Computed values

the reaction MoO2Br2* + Si* → MoO2Br* + SiBr* on Mo(110) precovered with 10.7 Si per nm², 1.12 nm² cell by harmonic transition-state theory on RPBE//rev-vdW-DF2 (remark: an adsorbed state may be short-lived; the surface itself rearranges; only an estimate, as no saddle converged; may be too fast, as any rise to the separated fragments isn't counted) => log10 of the forward rate constant in s⁻¹ (200 °C, per site at unit coverages) 3.8, log10 of the forward rate constant in s⁻¹ (300 °C, per site at unit coverages) 5.2, log10 of the forward rate constant in s⁻¹ (400 °C, per site at unit coverages) 6.1
pristine W(110), C atom (in C3H9Si; bonded to 3 H and Si) of reacted SiMe3Cl (split into C3H9Si (on W) and Cl (on W)), coverage 0.88 per nm² by PBEsol ΔSCF on r²SCAN+rVV10 geometries (remark: its lab check passed, but had no case like this; other products may be lower) => core-level C 1s binding energy (from the Fermi level, calibrated to one measured line) 283.80 eV